Computed values

Crystal, Space group, System, Theory, Atomic volume [Å³/atom]
AgAl₂Ti, #123, at 6 GPa, DFT (r2SCAN), 15.2
MoN₆Nb₂Ta₂V, #174, +3% uniaxial strain along [0001], DFT (r2SCAN), 11.2